{"compound": "interstitial hydrogen in amorphous indium gallium oxide (In:Ga = 3:1)", "system": "180-atom sample no. 6", "method": "HSE06", "remark": "a learned potential made the glass; the activation energy is too high, to judge by measurements", "percolation barrier for migration, referenced to the deepest site, charge +1 [eV]": 1.06}
{"compound": "interstitial hydrogen in amorphous indium gallium oxide (In:Ga = 2:1)", "system": "180-atom sample no. 8", "method": "HISS", "remark": "a learned potential made the glass; the activation energy is too high, to judge by measurements", "percolation barrier for migration, referenced to the deepest site, charge +1 [eV]": 1.58}
{"compound": "interstitial H in amorphous In-Ga-Zn-O with an In:Ga:Zn atomic ratio of 2:2:1", "system": "168-atom sample no. 3", "method": "DD-PBE0", "remark": "a learned potential made the glass; the activation energy is too high, to judge by measurements", "percolation barrier for migration, referenced to the deepest site, charge +1 [eV]": 1.36}
{"compound": "interstitial H in amorphous In-Ga-Zn-O with an In:Ga:Zn atomic ratio of 1:4:1", "system": "174-atom sample no. 5", "method": "r2SCAN", "remark": "a learned potential made the glass; the activation energy is too high, to judge by measurements", "percolation barrier for migration, referenced to the deepest site, charge +1 [eV]": 1.52}
{"compound": "interstitial H in amorphous InGaZnO4 (cooling rate of 3 × 10¹² K/s)", "system": "168-atom sample no. 5", "method": "HISS", "remark": "a learned potential made the glass; the activation energy is too high, to judge by measurements", "percolation barrier for migration, referenced to the deepest site, charge +1 [eV]": 1.24}
{"compound": "interstitial hydrogen in amorphous indium zinc oxide (In:Zn = 2:1)", "system": "168-atom sample no. 4", "method": "HSE06 (relaxed in HSE06)", "remark": "a learned potential made the glass; the activation energy is too high, to judge by measurements", "percolation barrier for migration, referenced to the deepest site, charge +1 [eV]": 1.39}
{"compound": "an O vacancy in amorphous In-Ga-Zn oxide (In:Ga:Zn = 3:1:2)", "system": "168-atom sample no. 6", "method": "DD-PBE0", "remark": "a learned potential made the glass; not checked against measurements; corrected for the glass's own relaxation; a lower path may be missing", "percolation barrier for migration, referenced to the deepest site, charge +2 [eV]": 1.43}
{"compound": "H interstitial in amorphous In2O3", "system": "180-atom sample no. 5", "method": "HISS", "remark": "a learned potential made the glass; the activation energy is too high, to judge by measurements", "percolation barrier for migration, referenced to the deepest site, charge +1 [eV]": 1.57}
{"compound": "interstitial H in amorphous In-Zn oxide (In:Zn = 1:5)", "system": "150-atom sample no. 1", "method": "DD-PBE0", "remark": "a learned potential made the glass; the activation energy is too high, to judge by measurements", "percolation barrier for migration, referenced to the deepest site, charge +1 [eV]": 1.34}
{"compound": "oxygen vacancy in amorphous In–Ga–Zn–O (In:Ga:Zn = 1:3:2)", "system": "mean over samples", "method": "HSE06", "remark": "a learned potential made the glass; not checked against measurements", "percolation barrier for migration, referenced to the deepest site, charge +2 [eV]": 1.61}
{"compound": "interstitial hydrogen in amorphous gallium zinc oxide (Ga:Zn = 2:1)", "system": "168-atom sample no. 3", "method": "HSE06", "remark": "a learned potential made the glass; the activation energy is too high, to judge by measurements", "percolation barrier for migration, referenced to the deepest site, charge +1 [eV]": 1.43}
{"compound": "an O vacancy in amorphous In-Ga-Zn oxide (In:Ga:Zn = 10:1:1)", "system": "177-atom sample no. 5", "method": "HSE06 (relaxed in HSE06)", "remark": "a learned potential made the glass; not checked against measurements", "percolation barrier for migration, referenced to the deepest site, charge +2 [eV]": 1.28}